Calculated properties

At the r2SCAN level, a (010)-oriented surface of AuBa4Sr (space group No. 11) (film thickness 12.5 Å) shows a γ_surf of 0.35 J m-2.
According to PBEsol, the (001) surface of Sc6FeZn5 (space group Immm) (20.6 Å film) has a γ_surf of 1.42 J m-2.
At the PBEsol level, Ti6GaC (space group R-3) (remark: without LO-TO splitting) shows an ω_max(Γ) of 660 cm-1.
At the BEEF-vdW level, the (10-11) surface of RaAs2O6 (space group P-31m) (3.5 Å film) shows an ionization energy of 6.89 eV.